First-principles data

a Σ3(112) twin boundary in Cu with C occupying interstitial position 1 was studied in DFT (r2SCAN), where its mean segregation energy ΔE_seg per point defect equals -0.304 eV, its grain boundary formation energy equals 0.367 J m⁻² and its excess free volume equals 0.412 Å.

the C-doped Ru (10-13) GB (interstitial site 1) was studied in r2SCAN (our DFT code, on a learned potential's structure, mesh ang: 32), where its mean segregation energy ΔE_seg per point defect equals -1.11 eV.

the Cu Σ3(110) twist GB containing a monovacancy on the small-volume site was studied in PET-MAD (a learned potential), where its mean segregation energy ΔE_seg per point defect equals -1.14 eV, its grain boundary formation energy equals 0.796 J m⁻² and its excess free volume equals 0.157 Å.

the Rh Σ5(310) grain boundary with B at interstitial site 1 was studied in r2SCAN (VASP, on a learned potential's structure, coarse mesh), where its mean segregation energy ΔE_seg per point defect equals -1.16 eV and its grain boundary formation energy equals 0.636 J m⁻².

Within r2SCAN (our DFT code, on a learned potential's structure, coarse mesh), the S-doped Ru (11-22) GB (interstitial site 2) is found to have a mean segregation energy ΔE_seg per point defect of 0.126 eV and a grain boundary formation energy of 0.874 J m⁻².

Within PET-MAD (a learned potential), a (10-13) GB in Ru with two substitutional O solutes, one at the site of large Voronoi volume and one at the site of small Voronoi volume is found to have a mean segregation energy ΔE_seg per point defect of -1.09 eV, a grain boundary formation energy of -0.939 J m⁻² and an excess free volume of 0.877 Å.

Within PET-MAD (a learned potential, grain ang: 16), a Σ9(221) boundary in copper with sulfur replacing the host atom at the tightly packed site is found to have a mean segregation energy ΔE_seg per point defect of -0.254 eV, a grain boundary formation energy of 0.656 J m⁻² and an excess free volume of 1.03 Å.

Within PET-MAD (a learned potential), a Σ5(310) grain boundary in Mo with S in hole 1 and S in hole 3 is found to have a mean segregation energy ΔE_seg per point defect of -2.13 eV, a grain boundary formation energy of -2.70 J m⁻² and an excess free volume of 1.78 Å.